DFT results

Task: estimate the DFT (r2SCAN) result for tetragonal Ca₄YO₅ in No. 87.
Answer: heat of formation -3.16 eV atom⁻¹

Q: What does DFT (r2SCAN) give for monoclinic Sc₂GaSi in No. 11?
A: The net magnetic moment μ is 0.00 μB/atom.

Q: What does DFT (r2SCAN) give for Bi7Pt10O24 in P1?
A: The compression modulus is 130 GPa.

Q: What does hybrid DFT (HSE06) give for rhombohedral Ba₃BiN in No. 166?
A: The calculated bandgap energy is 1.35 eV.

Task: estimate the the RPA on formation and cohesion (on r²SCAN's orbitals) result for cubic MgNi₂Al in No. 225.
Answer: random-phase-approximation (RPA) formation energy -0.39 eV atom⁻¹ and cohesive energy E_coh from ACFDT-RPA 3.66 eV atom⁻¹

Task: estimate the DFT (r2SCAN) result for triclinic Ce₂AuP₂O in No. 2.
Answer: calculated bandgap energy 0.08 eV

Q: What does hybrid DFT (HSE06) give for Ba3Al2Sb4 in Pnma?
A: The calculated minimum direct energy gap is 1.22 eV, the D_calc is 5.01 g/cc and the E_hull (compound itself excluded from the hull) is 4 meV per atom.

Task: estimate the r²SCAN+rVV10 result for rhombohedral Sn₂O₃ in No. 148.
Answer: D_calc 5.64 g/cc and energy of cohesion 4.77 eV atom⁻¹

Q: What does DFT (r2SCAN) give for rhombohedral Mn₃FeSi₄(0001) surface in No. 146?
A: The surface energy is 2.06 J m⁻².

Task: estimate the r²SCAN+rVV10, harmonic result for Os3P3Te2Se in P21/c (element: Te).
Answer: single-axis r.m.s. atomic displacement √⟨u²⟩ of Te at T = 298 K (r2SCAN with van der Waals correction) 0.054 angstrom

Q: What does hybrid DFT (HSE06) give for cubic Sc₂CO in No. 227?
A: The calculated minimum direct energy gap is 0.58 eV, the D_calc is 4.10 g/cc and the E_hull (compound itself excluded from the hull) is 22 meV per atom.

Task: estimate the DFT (r2SCAN) result for orthorhombic CaPdO₃(130) surface in No. 63.
Answer: IP 4.54 eV